Simulation summary

a free-standing (100) film of 6 cation layers cut from non-polar orthorhombic (Pbcn) HfO2, indexed on a 4.9 × 5.7 × 5.2 Å cell, at -3% biaxial strain, bare by r²SCAN+rVV10 (remark: not checked against measurements; the film left that phase as it relaxed, and what it became depends on the search) => mean bond length in cation layer 1 (counted from the surface, mean of both faces) 2.075 Å, mean bond length in cation layer 2 (counted from the surface, mean of both faces) 2.122 Å, mean bond length in cation layer 3 (counted from the surface, mean of both faces) 2.128 Å